Calculated properties

formula; space group; case; functional; result
Al4N3P; P3m1; -; PBEsol; "a-axis lattice constant 3.266 angstrom; lattice parameter c 10.81 angstrom; ρ 3.009 g/cc; average distance from each atom to its closest neighbor 1.948 angstrom"
NbWS₄; Cm; (100)-plane biaxial strain: -2.4%; PBE+D3(BJ); "a-axis lattice constant 11.99 angstrom; lattice constant b 3.153 angstrom; lattice parameter c 5.475 angstrom; ρ 6.577 g/cc; average distance from each atom to its closest neighbor 2.406 angstrom; shortest S nearest-neighbour distance 2.398 angstrom"